First-principles data

At the r²SCAN+rVV10 shifted to the HSE06 gap level, CsYTeSe (R3m) shows a refractive index perpendicular to the c axis at 589 nm of 2.64 and an index of refraction along c at a wavelength of 589 nm of 2.50.
At the r²SCAN+rVV10 shifted to the HSE06 gap level, Na3BiCl6 (R-3) shows a refractive index perpendicular to the c axis at 589 nm of 1.82 and an index of refraction along c at a wavelength of 589 nm of 1.87.
According to r²SCAN+rVV10 shifted to the HSE06 gap, TlHgCl3 (Pnma) has a refractive index along the a axis at 589 nm of 2.10, a refractive index nb at 589 nm of 2.12 and an index of refraction along c at a wavelength of 589 nm of 2.24.
At the r²SCAN shifted to the HSE06 gap level, SrAlSbO5 (C2/c) shows a n(589 nm) at 16° from c of 1.76, a RI at 589 nm (vibration direction 40° from a) of 1.78 and a refractive index nb at 589 nm of 1.80.
At the r²SCAN+rVV10 shifted to the HSE06 gap level, Cs2NaCaCl5 (Cmc21) shows a refractive index along the a axis at 589 nm of 1.65, a refractive index nb at 589 nm of 1.65 and an index of refraction along c at a wavelength of 589 nm of 1.63.
According to r²SCAN+rVV10 shifted to the HSE06 gap, C11H8Cl2N2O2 (P-1) has a RI at 589 nm (vibration direction 33° from a) of 1.63, a refractive index at 589 nm for light polarized at 27° to b of 1.85 and a n(589 nm) at 25° from c of 1.97.
At the r²SCAN shifted to the HSE06 gap level, LuBi(BO3)2 (R-3) shows a refractive index perpendicular to the c axis at 589 nm of 2.02 and an index of refraction along c at a wavelength of 589 nm of 1.94.
According to r²SCAN+rVV10 shifted to the HSE06 gap, Ba3(BO3)Br3 (P-1) has a refractive index at 589 nm for light polarized at 54° to b of 1.83, a RI at 589 nm (vibration direction 14° from a) of 1.83 and a n(589 nm) at 31° from c of 1.84.
According to r²SCAN shifted to the HSE06 gap, Rb3AcBi2O6 (P-3m1) has a refractive index perpendicular to the c axis at 589 nm of 1.96 and an index of refraction along c at a wavelength of 589 nm of 1.90.
At the r²SCAN+rVV10 shifted to the HSE06 gap level, C10H12MnO4P (P-1) shows a refractive index at 589 nm for light polarized at 64° to b of 1.84, a refractive index at 589 nm for light polarized at 35° to b of 1.86 and a RI at 589 nm (vibration direction 24° from a) of 1.89.
At the r²SCAN+U shifted to the HSE06 gap level, FrMo3O8 (P-3m1) shows a refractive index perpendicular to the c axis at 589 nm of 2.29 and an index of refraction along c at a wavelength of 589 nm of 2.14.
At the r²SCAN shifted to the HSE06 gap level, Fr2Rb3AtO6 (C2/m) shows a refractive index along the a axis at 589 nm of 1.87, a refractive index nb at 589 nm of 1.91 and a refractive index along c* at a wavelength of 589 nm of 1.92.
At the r²SCAN shifted to the HSE06 gap with spin–orbit coupling level, Na4US5 (I4/m) shows a refractive index perpendicular to the c axis at 589 nm of 2.64 and an index of refraction along c at a wavelength of 589 nm of 3.58.
At the r²SCAN shifted to the HSE06 gap level, GdAg2InO4 (P-3m1) shows a refractive index perpendicular to the c axis at 589 nm of 2.27 and an index of refraction along c at a wavelength of 589 nm of 2.17.
At the r²SCAN shifted to the HSE06 gap level, ZrSn(BO3)2 (R-3) shows a refractive index perpendicular to the c axis at 589 nm of 2.09 and an index of refraction along c at a wavelength of 589 nm of 2.02.
At the r²SCAN+rVV10 shifted to the HSE06 gap level, CsRbAu2Se2 (Amm2) shows a refractive index along the a axis at 589 nm of 2.52, a refractive index nb at 589 nm of 2.06 and an index of refraction along c at a wavelength of 589 nm of 2.41.